compound  space group  case  method  remark  result
monoclinic HfO2  -  C–vacancy complex (C_{O}–V_{O}), at O sites with 4 Hf neighbors (average 2.20 Å) and 3 Hf neighbors (average 2.08 Å), spin moment 0 μB in the +2 charge state and 1 μB in the +1 charge state, with the +2 charge state in a metastable structure  HISS + one-dimensional multiphonon theory with HSE06 coupling  one charge is never the lowest (negative U); a lower electronic state was found; the carrier changes its orbital on the way; one vibration describes it poorly; from an extrapolated curve; near or past the s-wave limit, so it only shows fast capture; such values missed their lab check badly, and real capture can be far faster  direct MPE electron capture cross section at room temperature (initial charge +2) 2.1e-13 cm²
ZB GaAs  -  Te–vacancy complex (Te_{As}–V_{As}), spin magnetic moments of 0 and 1 μB in charge states +2 and +1, respectively  HSE06 + one-dimensional multiphonon theory  one charge is never the lowest (negative U); one vibration describes it poorly; such values missed their lab check badly, and real capture can be far faster  direct non-radiative multiphonon capture cross-section for holes at room temperature, defect initially in charge state +1 1.2e-15 cm²; direct non-radiative multiphonon capture cross-section for holes at 150 K, defect initially in charge state +1 2.6e-16 cm²; direct non-radiative multiphonon capture cross-section for holes at 450 K, defect initially in charge state +1 2e-15 cm²; hole trapping coefficient at room temperature via direct multiphonon emission, trap charge state +1 prior to capture 1.8e-08 cm³/s; E_a of the hole-capture cross-section σ_p(T) around 300 K (initial charge state q = +1) 0.04 eV
bixbyite In2O3  -  Os-for-In substitution (Os_{In}), 6-fold O-coordinated In site, mean distance 2.18 Å, total magnetic moment 3 μB for q = +2 and 2 μB for q = +1  r2SCAN + one-dimensional multiphonon theory with HSE06 coupling  from an extrapolated curve; depends on where the coupling is taken; such values missed their lab check badly, and real capture can be far faster  direct MPE electron capture cross section at room temperature (initial charge +2) 3.4e-15 cm²
α-GaN  -  O–H complex (O_{N}–H_{i}), overall spin moment 1 μB when the defect charge is +1, 0 μB when it is 0, metastable arrangement when it is +1  HSE06 + one-dimensional multiphonon theory  one charge is never the lowest (negative U); the pair isn't bound at some charges; from an extrapolated curve; such values missed their lab check badly, and real capture can be far faster  direct non-radiative multiphonon capture cross-section for holes at room temperature, defect initially in charge state 0 4.4e-15 cm²; direct non-radiative multiphonon capture cross-section for holes at 150 K, defect initially in charge state 0 5.9e-15 cm²; direct non-radiative multiphonon capture cross-section for holes at 450 K, defect initially in charge state 0 3.7e-15 cm²; hole trapping coefficient at room temperature via direct multiphonon emission, trap charge state 0 prior to capture 4.5e-08 cm³/s; E_a of the hole-capture cross-section σ_p(T) around 300 K (initial charge state q = 0) -0.01 eV
ordered Hf0.5Zr0.5O2  Pc, No. 7  N in an interstitial position (N_{i}), spin magnetic moments of 1 and 0 μB in charge states -2 and -3, respectively  HSE06 + one-dimensional multiphonon theory  one charge is never the lowest (negative U); the same atoms are lower as another defect; the host also self-traps holes; from an extrapolated curve; other routes probably dominate; such values missed their lab check badly, and real capture can be far faster  direct non-radiative multiphonon capture cross-section for holes at room temperature, defect initially in charge state -3 7.9e-20 cm²; direct non-radiative multiphonon capture cross-section for holes at 150 K, defect initially in charge state -3 3.2e-20 cm²; direct non-radiative multiphonon capture cross-section for holes at 450 K, defect initially in charge state -3 2.6e-19 cm²; hole trapping coefficient at room temperature via direct multiphonon emission, trap charge state -3 prior to capture 5.9e-13 cm³/s; E_a of the hole-capture cross-section σ_p(T) around 300 K (initial charge state q = -3) 0.06 eV
diamond cubic Si  -  Ge–S complex (Ge_{Si}–S_{Si}), spin magnetic moments of 0 and 1 μB in charge states +2 and +1, respectively  HSE06 + one-dimensional multiphonon theory  other routes probably dominate; such values missed their lab check badly, and real capture can be far faster  direct non-radiative multiphonon capture cross-section for holes at room temperature, defect initially in charge state +1 2e-20 cm²; direct non-radiative multiphonon capture cross-section for holes at 150 K, defect initially in charge state +1 1.3e-22 cm²; direct non-radiative multiphonon capture cross-section for holes at 450 K, defect initially in charge state +1 3.3e-19 cm²; hole trapping coefficient at room temperature via direct multiphonon emission, trap charge state +1 prior to capture 3.1e-13 cm³/s; E_a of the hole-capture cross-section σ_p(T) around 300 K (initial charge state q = +1) 0.19 eV
monoclinic Ga2O3  -  P-for-O substitution (P_{O}), O sublattice position coordinated by 3 Ga atoms, mean separation 1.91 Å, total spin magnetization 0 μB (charge state +1), 1 μB (charge state 0), metastable state of the +1 defect  HISS + one-dimensional multiphonon theory with HSE06 coupling  a lower electronic state was found; one charge is never the lowest (negative U); one vibration describes it poorly; from an extrapolated curve; other routes probably dominate; such values missed their lab check badly, and real capture can be far faster  direct MPE electron capture cross section at room temperature (initial charge +1) 2e-19 cm²
zircon (ZrSiO4)  -  Zr vacancy (V_{Zr}), spin magnetic moments of 1 and 0 μB in charge states +1 and 0, respectively  DD-r2SCAN + one-dimensional multiphonon theory with HSE06 coupling  the carrier changes its orbital on the way; from an extrapolated curve; near or past the s-wave limit, so it only shows fast capture; such values missed their lab check badly, and real capture can be far faster  direct non-radiative multiphonon capture cross-section for holes at room temperature, defect initially in charge state 0 2.4e-14 cm²
beta-Si3N4  -  vacancy–H complex (V_{N}–H_{i}), N sublattice position coordinated by 3 Si atoms, mean separation 1.73 Å, total spin magnetization 1 μB (charge state +1), 0 μB (charge state 0), metastable state of the +1 defect  DD-r2SCAN + one-dimensional multiphonon theory with HSE06 coupling  one charge is never the lowest (negative U); such values missed their lab check badly, and real capture can be far faster  direct non-radiative multiphonon capture cross-section for holes at room temperature, defect initially in charge state 0 9e-16 cm²
wurtzite ZnO  -  Mg–vacancy complex (Mg_{Zn}–V_{O}), spin magnetic moments of 1 and 0 μB in charge states +1 and 0, respectively  HISS + one-dimensional multiphonon theory with HSE06 coupling  one charge is never the lowest (negative U); the pair isn't bound at some charges; from an extrapolated curve; near or past the s-wave limit, so it only shows fast capture; such values missed their lab check badly, and real capture can be far faster  direct MPE electron capture cross section at room temperature (initial charge +1) 4.2e-12 cm²
alpha-quartz SiO2  P3221  S on O's site next to interstitial Li, net spin 0 μB at charge +1 and 1 μB at charge 0  DD-r2SCAN + one-dimensional multiphonon theory with HSE06 coupling  one charge is never the lowest (negative U); the pair isn't bound at some charges; one vibration describes it poorly; from an extrapolated curve; other routes probably dominate; such values missed their lab check badly, and real capture can be far faster  direct MPE electron capture cross section at room temperature (initial charge +1) 1.2e-18 cm²
3C-SiC  F-43m, No. 216  C vacancy (V_{C}), spin magnetic moments of 0 and 1 μB in charge states +2 and +1, respectively  r2SCAN + one-dimensional multiphonon theory with HSE06 coupling  from an extrapolated curve; other routes probably dominate; such values missed their lab check badly, and real capture can be far faster  direct MPE electron capture cross section at room temperature (initial charge +2) 2.2e-18 cm²
anatase TiO2  I41/amd  Y on Ti's site, net spin 1 μB at charge 0 and 0 μB at charge -1  r2SCAN + one-dimensional multiphonon theory with HSE06 coupling  the same atoms are lower as another defect; other routes probably dominate; such values missed their lab check badly, and real capture can be far faster  direct MPE electron capture cross section at room temperature (initial charge 0) 2.4e-21 cm²
α-Al2O3  -  Hg-for-Al substitution (Hg_{Al}), spin magnetic moments of 0 and 1 μB in charge states -1 and -2, respectively  HSE06 + one-dimensional multiphonon theory  such values missed their lab check badly, and real capture can be far faster  direct MPE electron capture cross section at room temperature (initial charge -1) 3.5e-16 cm²; direct MPE electron capture cross section at 150 K (initial charge -1) 7.8e-17 cm²; direct MPE electron capture cross section at 450 K (initial charge -1) 7.2e-16 cm²; nonradiative electron capture coefficient at room temperature, direct multiphonon emission, for a center initially in charge state -1 6.6e-09 cm³/s; E_σ for electron capture near 300 K, initial charge state q = -1 0.05 eV
monoclinic ZrO2  -  Se-for-O substitution (Se_{O}), 3-fold Zr-coordinated O site, mean distance 2.09 Å, total magnetic moment 0 μB for q = 0 and 1 μB for q = -1  r2SCAN + one-dimensional multiphonon theory with HSE06 coupling  one charge would lose its carrier to a band; from an extrapolated curve; such values missed their lab check badly, and real capture can be far faster  direct MPE electron capture cross section at room temperature (initial charge 0) 1.7e-16 cm²
zinc-blende ZnS  -  vanadium-for-Zn substitution, spin magnetic moments of 2 and 3 μB in charge states +1 and 0, respectively  HISS + one-dimensional multiphonon theory with HSE06 coupling  other routes probably dominate; such values missed their lab check badly, and real capture can be far faster  direct non-radiative multiphonon capture cross-section for holes at room temperature, defect initially in charge state 0 7e-24 cm²
cubic Y2O3  Ia-3  F on O's site, net spin 1 μB at charge 0 and 0 μB at charge -1, in a metastable form at charge 0  HISS + one-dimensional multiphonon theory with HSE06 coupling  it has rearranged away from the named sites; such values missed their lab check badly, and real capture can be far faster  direct MPE electron capture cross section at room temperature (initial charge 0) 5.6e-14 cm²
InGaZnO4  P2/m, No. 10  Hf–vacancy complex (Hf_{In}–V_{Ga}), cation-ordered, 6-fold O-coordinated In site at a mean 2.19 Å, total moment 0 μB (charge +2) and 1 μB (charge +1), metastable at charges +2 and +1  DD-r2SCAN + one-dimensional multiphonon theory with HSE06 coupling  the same atoms are lower as another defect; the spin is unsure; may be a broken-symmetry spin state; the carrier's state changes on the way, so the curve is extrapolated; the carrier changes its orbital on the way; from an extrapolated curve; other routes probably dominate; depends on where the coupling is taken; such values missed their lab check badly, and real capture can be far faster  direct MPE electron capture cross section at room temperature (initial charge +2) 4.3e-20 cm²
rutile SnO2  -  Cr-for-Sn substitution (Cr_{Sn}), spin magnetic moments of 2 and 1 μB in charge states +2 and +1, respectively  HSE06 + one-dimensional multiphonon theory  the spin is unsure; such values missed their lab check badly, and real capture can be far faster  direct non-radiative multiphonon capture cross-section for holes at room temperature, defect initially in charge state +1 3.1e-20 cm²; direct non-radiative multiphonon capture cross-section for holes at 150 K, defect initially in charge state +1 7.7e-23 cm²; direct non-radiative multiphonon capture cross-section for holes at 450 K, defect initially in charge state +1 4.4e-19 cm²; hole trapping coefficient at room temperature via direct multiphonon emission, trap charge state +1 prior to capture 3.1e-13 cm³/s; E_a of the hole-capture cross-section σ_p(T) around 300 K (initial charge state q = +1) 0.19 eV